| compound | system | theory | remark | lower end of the estimated range of log10 of the TiN(100) versus SiO2 uptake-rate ratio at 150 °C | lower end of the estimated range of log10 of the TiN(100) versus SiO2 uptake-rate ratio at 250 °C | lower end of the estimated range of log10 of the TiN(100) versus SiO2 uptake-rate ratio at 350 °C | log10(r_TiN(100)/r_SiO2) upper bound (150 °C) | log10(r_TiN(100)/r_SiO2) upper bound (250 °C) | log10(r_TiN(100)/r_SiO2) upper bound (350 °C) |
|---|---|---|---|---|---|---|---|---|---|
| bare TiN(100) versus amorphous SiO2 with 4.1 OH per nm² | initial uptake of RuO4 after the inhibitor thiophene (100 Pa; a layer with a one-molecule gap in each cell wherever it stays), precursor at 10 Pa | transition-state theory on rev-vdW-DF2//r2SCAN+rVV10 (no better than guessing on published processes) | this method missed its lab check on sticking probabilities; first steps on ideal surfaces, not a film's selectivity; one patch of a glass that a learned potential made; the limits are for a further step that takes 1 s or no time; the slab has a lower form; this approach missed its lab check on selectivity | 12.2 | 10.7 | 9.6 | 24.7 | 23.1 | 21.9 |